Computed values

According to DFT (PBEsol), Zr6ZnBi2 [P-62m] has a density of electronic states g(E) within roughly 0.4 eV on either side of the Fermi level of 0.711 states/eV per atom.
According to TM, the (11-20) surface plane of HfZr2NbN4 [R-3m] (d_slab = 6.4 Å) has a density of electronic states g(E) within roughly 0.2 eV on either side of the Fermi level of 0.533 states/eV per atom.
At the DFT (r2SCAN) level, Ga on the Al site (next to 6 Al, 6 Ni and 2 Pt) in PtNi2Al3 [Pmmm] (on 1 of 12 sublattice sites) shows a density of electronic states g(E) within roughly 0.4 eV on either side of the Fermi level of 0.401 states/eV per atom.
At the DFT (PBEsol) level, the (11-20) surface of KInH [R-3m] (5.1 Å film) shows an EA of 2.31 eV.